Calculated properties

| Compound | Space group | Case | measured | Functional | Remark | Surface energy γ [J/m2] |
|---|---|---|---|---|---|---|
| PbCa3H2 | Cmcm | (110) slab, film 20.8 angstroms in thickness | - | DFT-r2SCAN | - | 0.88 |
| In5Hf4Mg | P4/mmm | (101) slab, film 12.2 angstroms in thickness | - | DFT-r2SCAN | - | 1.44 |
| Al5Co6Ti | Cmmm | (010) slab, film 18.1 angstroms in thickness | - | MACE-MPA-0 (machine-learned potential) | - | 1.96 |
| NiNb8 | I4/mmm | (100) slab, film 14.3 angstroms in thickness | - | r2SCAN+rVV10 | - | 2.92 |
| GaP | P4_2/mnm | (001) slab, film 7.7 angstroms in thickness | GaP (zinc-blende, F-43m): surface energy = 1.9 J/m² ((110) face) | HSE12s | doubtful: it includes the strain energy of another functional's geometry | 0.78 |
| NiVO4 | C2/m | (001) surface, 12.0 Å film | - | r2SCAN+rVV10 | doubtful: it includes the strain energy of another functional's geometry | 0.65 |
| NiPt6Co2 | Fmmm | (010) slab, film 16.8 angstroms in thickness | - | r2SCAN+rVV10 | doubtful: it includes the strain energy of another functional's geometry | 2.11 |
| PtRh3 | P6_3/mmc | (0001) slab, film 6.6 angstroms in thickness | - | DFT (LDA) | doubtful: it includes the strain energy of another functional's geometry | 2.35 |
| PdCoY4 | C2/c | (110) slab, film 12.7 angstroms in thickness | - | mBEEF | doubtful: it includes the strain energy of another functional's geometry | 0.85 |
| Co5Fe | P4/mmm | (110) slab, film 6.9 angstroms in thickness | - | vdW-DF-C09 | doubtful: it includes the strain energy of another functional's geometry | 3.42 |
| Ag2Ba | P6/mmm | (11-20) slab, film 7.2 angstroms in thickness | - | mBEEF | doubtful: it includes the strain energy of another functional's geometry | 0.55 |
| Ca3La4 | I4/mmm | (101) surface, 11.1 Å film | - | BLYP | - | 0.64 |
| CoZr3Ge2 | Pnma | (001) slab, film 10.4 angstroms in thickness | - | HSEsol | doubtful: it includes the strain energy of another functional's geometry | 2.00 |
| In6Rh5 | Immm | (001) slab, film 6.8 angstroms in thickness | - | DFT-r2SCAN | - | 1.13 |
| anatase TiO2 | I4_1/amd | (101) slab, film 14.0 angstroms in thickness | TiO2 (anatase, I41/amd): mean surface energy = 0.74 J/m² (anhydrous surface) | DFT (LDA) | doubtful: it includes the strain energy of another functional's geometry | 0.78 |
| ZnPt2Rh | I4/mmm | (100) slab, film 3.8 angstroms in thickness | - | DFT-PBEsol | - | 2.10 |